DFT results

compound & space group & method & result \\
\hline
AsBaPt & #109 & r²SCAN+rVV10 & mean Bader basin volume (Ba) 24.7 Å³; mean Bader basin volume (Pt) 26.6 Å³; mean Bader basin volume (As) 23.9 Å³ \\
Ag$_{4}$Mg$_{2}$Sn & #71 & r²SCAN & mean Bader basin volume (Mg) 7.2 Å³; mean Bader basin volume (Ag) 22.4 Å³; mean Bader basin volume (Sn) 34.6 Å³ \\
Ge$_{4}$MgPd$_{3}$Sr$_{2}$ & #115 & r²SCAN & mean Bader basin volume (Sr) 18.6 Å³; mean Bader basin volume (Mg) 6.6 Å³; mean Bader basin volume (Pd) 23.0 Å³; mean Bader basin volume (Ge) 22.9 Å³ \\
Br$_{8}$In$_{2}$NaRb & #119 & r²SCAN+rVV10 & mean Bader basin volume (Rb) 27.0 Å³; mean Bader basin volume (Na) 11.3 Å³; mean Bader basin volume (In) 19.2 Å³; mean Bader basin volume (Br) 43.8 Å³ \\